Simulation summary

| formula | space group | method | result |
|---|---|---|---|
| barium iron ruthenium oxide Ba3Fe2RuO9 | P-3m1 | r2SCAN+U | log moment slope with log volume 0.09; hydrostatic bulk modulus 142 GPa |
| silver copper vanadium telluride Ag2CuVTe4 | P-42m | r2SCAN+rVV10 | distance to the next valence band 0.05 eV |
| SiAsS | P-1 | r2SCAN+rVV10 | elastic constant (C45) 0.1 GPa; elastic constant (C46) 0.7 GPa; elastic constant (C56) -1.9 GPa |
| CaHf2Zn9 intermetallic | R-3m | DFT (r2SCAN) | states at the Fermi level per eV per atom of its element (Ca 3d) 0.54; states at the Fermi level per eV per atom of its element (Hf 5d) 1.29; states at the Fermi level per eV per atom of its element (Zn 3d) 0.012 |